Computed values

## AmAsO4 (space group I4_1/a)
r2SCAN results
average second-order on-site IFC of Am atoms: 195 N/m
average second-order on-site IFC of As atoms: 727 N/m
average second-order on-site IFC of O atoms: 244 N/m

## Nd2(SO4)3 (space group C2/c)
r2SCAN results
average second-order on-site IFC of Nd atoms: 206 N/m
average second-order on-site IFC of S atoms: 1254 N/m
average second-order on-site IFC of O atoms: 369 N/m

## AlSbO4 (space group Cmmm)
r2SCAN results
average second-order on-site IFC of Al atoms: 273 N/m
average second-order on-site IFC of Sb atoms: 637 N/m
average second-order on-site IFC of O atoms: 282 N/m

## Ca3AsBr3 (space group Pm-3m)
r2SCAN+rVV10 results
average second-order on-site IFC of Ca atoms: 75 N/m
average second-order on-site IFC of As atoms: 102 N/m
average second-order on-site IFC of Br atoms: 50 N/m

## FeAlTeO6 (space group P-31c)
r2SCAN+U results
average second-order on-site IFC of Fe atoms: 188 N/m
average second-order on-site IFC of Al atoms: 325 N/m
average second-order on-site IFC of Te atoms: 772 N/m
average second-order on-site IFC of O atoms: 259 N/m

## AgCuIn2Te4 (space group I-4)
r2SCAN+rVV10 results
average second-order on-site IFC of Ag atoms: 55 N/m
average second-order on-site IFC of Cu atoms: 63 N/m
average second-order on-site IFC of In atoms: 112 N/m
average second-order on-site IFC of Te atoms: 115 N/m

## Gd2SnI2 (space group P-3m1)
r2SCAN+rVV10 results
average second-order on-site IFC of Gd atoms: 93 N/m
average second-order on-site IFC of Sn atoms: 111 N/m
average second-order on-site IFC of I atoms: 48 N/m

## SrZr(PO4)2 (space group P-1)
r2SCAN results
average second-order on-site IFC of Sr atoms: 84 N/m
average second-order on-site IFC of Zr atoms: 387 N/m
average second-order on-site IFC of P atoms: 1019 N/m
average second-order on-site IFC of O atoms: 344 N/m

## Cu2Ge2AsP3 (space group C2)
r2SCAN results
average second-order on-site IFC of Cu atoms: 124 N/m
average second-order on-site IFC of Ge atoms: 176 N/m
average second-order on-site IFC of As atoms: 152 N/m
average second-order on-site IFC of P atoms: 169 N/m

## TeS (space group P2_12_12_1)
r2SCAN+rVV10 results
average second-order on-site IFC of Te atoms: 113 N/m
average second-order on-site IFC of S atoms: 107 N/m

## SrTm2O4 (space group Pnma)
r2SCAN results
average second-order on-site IFC of Sr atoms: 125 N/m
average second-order on-site IFC of Tm atoms: 259 N/m
average second-order on-site IFC of O atoms: 156 N/m

## D-type Er2Si2O7
r2SCAN results
average second-order on-site IFC of Er atoms: 262 N/m
average second-order on-site IFC of Si atoms: 730 N/m
average second-order on-site IFC of O atoms: 308 N/m

## C2H4N8O2Zn (space group C2/c)
r2SCAN+rVV10 results
average second-order on-site IFC of Zn atoms: 130 N/m
average second-order on-site IFC of C atoms: 860 N/m
average second-order on-site IFC of O atoms: 562 N/m
average second-order on-site IFC of N atoms: 615 N/m
average second-order on-site IFC of H atoms: 253 N/m

## BaInVF6 (space group P3m1)
r2SCAN+U results
average second-order on-site IFC of Ba atoms: 68 N/m
average second-order on-site IFC of In atoms: 37 N/m
average second-order on-site IFC of V atoms: 402 N/m
average second-order on-site IFC of F atoms: 87 N/m

## In2Cr3F8 (space group P-1)
r2SCAN+U+rVV10 results
average second-order on-site IFC of In atoms: 60 N/m
average second-order on-site IFC of Cr atoms: 257 N/m
average second-order on-site IFC of F atoms: 104 N/m

## C6H4CuN5 (space group P-1)
r2SCAN+rVV10 results
average second-order on-site IFC of Cu atoms: 94 N/m
average second-order on-site IFC of C atoms: 803 N/m
average second-order on-site IFC of N atoms: 588 N/m
average second-order on-site IFC of H atoms: 230 N/m